When Ag5Ga2Al4 [C2/m] is calculated with r²SCAN, the plasma frequency is 5.05 eV, the rms Fermi velocity is 7.75 ×10⁵ m/s, the resistivity times mean free path is 16.2 ×10⁻¹⁶ Ω m², the lowest plasma frequency is 4.52 eV, the highest plasma frequency is 5.31 eV and the resistivity times mean free path along best axis is 14.4 ×10⁻¹⁶ Ω m².

When Sc3HfCu2 [P4mm] is calculated with r²SCAN, the plasma frequency is 3.15 eV, the rms Fermi velocity is 2.80 ×10⁵ m/s, the resistivity times mean free path is 15.2 ×10⁻¹⁶ Ω m², the lowest plasma frequency is 2.43 eV, the highest plasma frequency is 3.45 eV and the resistivity times mean free path along best axis is 13.1 ×10⁻¹⁶ Ω m².

We ran r²SCAN on Ti5Si [P-62m] and found that its plasma frequency is 2.69 eV, its rms Fermi velocity is 2.10 ×10⁵ m/s, its resistivity times mean free path is 15.5 ×10⁻¹⁶ Ω m², its lowest plasma frequency is 2.40 eV, its highest plasma frequency is 3.19 eV and its resistivity times mean free path along best axis is 10.9 ×10⁻¹⁶ Ω m².

We ran r²SCAN on Ru2Rh3Pt4 [C2/m] and found that its plasma frequency is 5.30 eV, its rms Fermi velocity is 3.61 ×10⁵ m/s, its resistivity times mean free path is 6.92 ×10⁻¹⁶ Ω m², its lowest plasma frequency is 4.87 eV, its highest plasma frequency is 5.51 eV and its resistivity times mean free path along best axis is 6.29 ×10⁻¹⁶ Ω m².

When MgPd2Zn [P4/mmm] is calculated with r²SCAN, the plasma frequency is 7.04 eV, the rms Fermi velocity is 11.2 ×10⁵ m/s, the resistivity times mean free path is 11.7 ×10⁻¹⁶ Ω m², the lowest plasma frequency is 6.26 eV, the highest plasma frequency is 8.38 eV and the resistivity times mean free path along best axis is 8.67 ×10⁻¹⁶ Ω m².

We ran r²SCAN on LaNi5Zn7 [Imm2] and found that its plasma frequency is 3.73 eV, its rms Fermi velocity is 4.42 ×10⁵ m/s, its resistivity times mean free path is 16.8 ×10⁻¹⁶ Ω m², its lowest plasma frequency is 2.40 eV, its highest plasma frequency is 4.89 eV and its resistivity times mean free path along best axis is 10.3 ×10⁻¹⁶ Ω m².

We ran r²SCAN on CaNiAuSi2 [I-4m2] and found that its plasma frequency is 5.07 eV, its rms Fermi velocity is 5.78 ×10⁵ m/s, its resistivity times mean free path is 11.9 ×10⁻¹⁶ Ω m², its lowest plasma frequency is 5.00 eV, its highest plasma frequency is 5.21 eV and its resistivity times mean free path along best axis is 11.4 ×10⁻¹⁶ Ω m².

When VRh3Al2 [P4/mmm] is calculated with r²SCAN, the plasma frequency is 3.41 eV, the rms Fermi velocity is 4.11 ×10⁵ m/s, the resistivity times mean free path is 18.8 ×10⁻¹⁶ Ω m², the lowest plasma frequency is 2.99 eV, the highest plasma frequency is 4.13 eV and the resistivity times mean free path along best axis is 13.6 ×10⁻¹⁶ Ω m².

When Ti5VMn4 [P4/mmm] is calculated with r²SCAN, the plasma frequency is 3.94 eV, the rms Fermi velocity is 2.93 ×10⁵ m/s, the resistivity times mean free path is 9.82 ×10⁻¹⁶ Ω m², the lowest plasma frequency is 2.33 eV, the highest plasma frequency is 4.53 eV and the resistivity times mean free path along best axis is 7.43 ×10⁻¹⁶ Ω m².

When BaPdGeSi2 [I4mm] is calculated with r²SCAN, the plasma frequency is 4.86 eV, the rms Fermi velocity is 7.55 ×10⁵ m/s, the resistivity times mean free path is 16.8 ×10⁻¹⁶ Ω m², the lowest plasma frequency is 3.54 eV, the highest plasma frequency is 5.40 eV and the resistivity times mean free path along best axis is 14.2 ×10⁻¹⁶ Ω m².

When LaTiAs [P4/nmm] is calculated with r²SCAN, the plasma frequency is 2.05 eV, the rms Fermi velocity is 2.82 ×10⁵ m/s, the resistivity times mean free path is 35.3 ×10⁻¹⁶ Ω m², the lowest plasma frequency is 1.51 eV, the highest plasma frequency is 2.28 eV and the resistivity times mean free path along best axis is 28.5 ×10⁻¹⁶ Ω m².

We ran r²SCAN on La2Ru2Ga [Cmce] and found that its plasma frequency is 2.94 eV, its rms Fermi velocity is 3.44 ×10⁵ m/s, its resistivity times mean free path is 21.6 ×10⁻¹⁶ Ω m², its lowest plasma frequency is 2.76 eV, its highest plasma frequency is 3.27 eV and its resistivity times mean free path along best axis is 17.2 ×10⁻¹⁶ Ω m².

We ran r²SCAN on Lu2Ni2In [P4/mbm] and found that its plasma frequency is 3.88 eV, its rms Fermi velocity is 4.41 ×10⁵ m/s, its resistivity times mean free path is 15.8 ×10⁻¹⁶ Ω m², its lowest plasma frequency is 3.51 eV, its highest plasma frequency is 4.52 eV and its resistivity times mean free path along best axis is 12.7 ×10⁻¹⁶ Ω m².

We ran r²SCAN on Zr2TiIr2 [Immm] and found that its plasma frequency is 3.74 eV, its rms Fermi velocity is 3.26 ×10⁵ m/s, its resistivity times mean free path is 12.3 ×10⁻¹⁶ Ω m², its lowest plasma frequency is 3.68 eV, its highest plasma frequency is 3.84 eV and its resistivity times mean free path along best axis is 11.7 ×10⁻¹⁶ Ω m².

We ran r²SCAN on Sr2Cu4GeP3 [P-4m2] and found that its plasma frequency is 2.81 eV, its rms Fermi velocity is 3.77 ×10⁵ m/s, its resistivity times mean free path is 25.7 ×10⁻¹⁶ Ω m², its lowest plasma frequency is 2.01 eV, its highest plasma frequency is 3.14 eV and its resistivity times mean free path along best axis is 21.1 ×10⁻¹⁶ Ω m².

We ran r²SCAN on Ni5RhSe8 [F-43m] and found that its plasma frequency is 3.46 eV, its rms Fermi velocity is 4.39 ×10⁵ m/s, its resistivity times mean free path is 19.2 ×10⁻¹⁶ Ω m² and its spin polarisation of current is 23 %.